Computed values

PET-MAD-S 1.6 (machine-learned potential) predicts that RbAuF6 (space group R-3m) (on the lattice of CsAuF6) has a lowest Γ-point phonon frequency excluding acoustic modes (imaginary reported as negative) of -58.55 cm⁻¹.

r2SCAN meta-GGA predicts that cubic CuCoP (space group No. 216) has a mean atomic volume of 12 Å³/atom.

r2SCAN meta-GGA predicts that IrAl5 (space group I4/mcm) has a crystallographic density Dx of 5.456 g cm⁻³, a ⟨dNN⟩ of 2.564 angstrom, an a-axis length of 6.420 angstrom, a cell parameter along the c axis of 9.661 angstrom and an avg. NN distance at the Ir site (10 neighbors) of 2.593 angstrom.

DFT-LDA gives orthorhombic Ta3HfC4 (space group No. 47) a mean atomic volume of 11 Å³/atom.

HSE06 hybrid DFT gives Te3SeO8 (space group C2) a computed VBM–CBM gap of 4.1 eV.

PBEsol+U gives monoclinic CuNiO2 (space group No. 12) a net magnetic moment μ of 0.2 μ_B/atom.

DFT-LDA gives ScRhCuAu (space group Pmmm) (on the lattice of ScRhPtAu) a mean density of states in a window of roughly ±0.2 eV centred on EF of 0.198 states/eV per atom and a Fermi-surface average of vF of 5.420 10⁵ m/s.

optB86b-vdW gives monoclinic Ag2InGaGeO6 (space group No. 5) (remark: doubtful: it includes the strain energy of another functional's geometry) a mixing energy relative to Ag2In2GeO6 and Ag2Ga2GeO6 in the C2/m structure of 12.60 meV atom⁻¹.

DFT (PBEsol) gives CsRbHCl (space group R3m) (-0.8% biaxial strain in the (0001) plane) a lowest Γ-point phonon frequency excluding acoustic modes (imaginary reported as negative) of 50.66 cm⁻¹.

DFT (PBEsol) predicts that WNbC2 (space group P31m) has a phonon-induced electrical resistivity parallel to the basal plane at room temperature of 41.67 micro-ohm cm, a phonon-induced electrical resistivity in the c direction at room temperature of 73.79 micro-ohm cm, an electron-phonon coupling parameter of 0.585 and a 300 K electron mean free path of 3.895 nm.

r2SCAN meta-GGA gives rock-salt CdS (uniaxial strain ε = +0.5% along [110]) a strain energy per atom of 0.094 meV atom⁻¹ and a uniaxial stress σ (positive in tension) of 0.488 GPa.

r2SCAN meta-GGA gives cubic MnAu2Ga (space group No. 225) (uniaxial strain ∥ [110]: +2.4%, transverse dimensions constant) a mean density of states in a window of roughly ±0.2 eV centred on EF of 0.364 states/eV per atom, a Fermi-surface average of vF of 9.352 10⁵ m/s, a spin polarisation of the electronic states near the Fermi level of -21.38 %, a highest spin moment of any atom of 4.271 μB, a strain energy per atom of 4.673 meV atom⁻¹ and a uniaxial stress σ (positive in tension) of 3.503 GPa.

DFT (PBEsol) predicts that monoclinic NbAsP (space group No. 12) has a VRH shear modulus G of 99.32 GPa, a Hill Young's modulus EH of 243.9 GPa, an isotropic Poisson ratio (VRH) of 0.228, a vL (polycrystal) of 6.555 km/s, an isotropic aggregate VS of 3.890 km/s and a Debye temperature from elastic constants of 501.1 K.

PET-MAD-S 1.6 (machine-learned potential) predicts that tetragonal W3MoGeSi7 (space group No. 99) has a bulk modulus B0 of 195 GPa.

r²SCAN+D3(BJ) gives tetragonal MoOCl4 (space group No. 79) a mean atomic volume of 23 Å³/atom.

LAK gives orthorhombic CdPbGeO4 (space group No. 26) (under biaxial strain of +1.6% in the (100) plane) a computed VBM–CBM gap of 0.0 eV.

r2SCAN meta-GGA gives orthorhombic YCuHfS4 (space group No. 74) (remark: doubtful: the gap is so narrow that the bands may be inverted) a conduction-band effective mass of 0.21 m_e.

DFT (PBEsol) gives GeNb3C3Sn (space group R3m) a lowest Γ-point phonon frequency excluding acoustic modes (imaginary reported as negative) of -38.05 cm⁻¹.

PBEsol0 predicts that NaSrTeI (space group R3m) (on the lattice of NaCaTeI) has a computed min. direct gap of 4.009 eV.

SevenNet-0 (machine-learned potential) gives cubic Ti2Ru6B (space group No. 225) a formation energy of -0.4 eV/atom.

MACE-MPA-0 (machine-learned potential) predicts that tetragonal MgCd2HgTe4 (space group No. 111) (pressure: 4 GPa) has a mean atomic volume of 33 Å³/atom.

rMS-RPBEl gives tetragonal Mg6NiPtPd4 (space group No. 139) (uniaxial strain ε = +0.8% along [001]) a mean density of states in a window of roughly ±0.4 eV centred on EF of 0.292 states/eV per atom.

r2SCAN meta-GGA gives orthorhombic Mg3Hf2TiIr3Al3 (space group No. 44) (under biaxial strain of +1.5% in the (001) plane) a lowest Γ-point phonon frequency excluding acoustic modes (imaginary reported as negative) of 77.52 cm⁻¹, an average electronic part of the relative permittivity of 17.53 and a static refractive index n(0) averaged over directions of 4.187.

HSE06 hybrid DFT predicts that tetragonal SrNbNO2 (space group No. 108) has an a-axis length of 5.561 angstrom, a cell parameter along the c axis of 8.641 angstrom, a crystallographic density Dx of 5.631 g cm⁻³, a ⟨dNN⟩ of 2.037 angstrom, a min. Nb–1NN distance of 1.805 angstrom and a maximum first-shell Nb–neighbour separation r_max of 2.020 angstrom.